Calculations on Mg4As2Te (R-3m) with r2SCAN+rVV10 yield a density of 3.96 g/cm³, an energy above competing phases of 25 meV/atom and a cohesive energy of 3.10 eV/atom.
Calculations on FeAsTe (P21/c) with r2SCAN yield a density of 7.98 g/cm³, an energy above competing phases of -4 meV/atom and a cohesive energy of 3.38 eV/atom. As measured, it has a density of 7.98 g/cm³ (arsenopyrite type, 298 K, X-ray density).